Simulation summary

HSE06 on r2SCAN geometries predicts that an O atom (bonded to 1 In, 1 Ga and 1 Zn; 3.72 Å from the defect) at an O vacancy holding two H (charge 0; as two H on metals; the missing O was bonded to 2 In, 1 Ga and 1 Zn; nearest metals Ga at 2.1 Å, In at 2.2 Å, Zn at 2.3 Å, In at 2.5 Å and Zn at 3.2 Å) in amorphous InGaZnO4 (remark: such values missed their lab check; a learned potential made the glass) has a ¹⁷O NMR quadrupolar coupling parameter C_Q of 5.42 MHz.